First-principles data

Cr2Mn3O12Si3 (Ia-3d, no. 230); r2SCAN+U; highest magnetic moment on any atom 4.39 Bohr magnetons; μ0M 1.20 T; ferromagnetic stabilization energy relative to the lowest competing magnetic order 1 meV per magnetic atom
BaMn6O12 (C2/m, no. 12); r²SCAN; highest magnetic moment on any atom 3.15 Bohr magnetons; μ0M 0.00 T; ferromagnetic stabilization energy relative to the lowest competing magnetic order -33 meV per magnetic atom
Li7O16W5 (Cm, no. 8); r2SCAN+U+rVV10 (remark: the magnetic order is undecided); highest magnetic moment on any atom 0.17 Bohr magnetons; μ0M 0.04 T; ferromagnetic stabilization energy relative to the lowest competing magnetic order 0.0 meV per magnetic atom
Co3SiU2 (P63/mmc, no. 194); r²SCAN; highest magnetic moment on any atom 0.90 Bohr magnetons; μ0M 0.00 T; modulus of the electron spin polarization P(EF) 0.00 %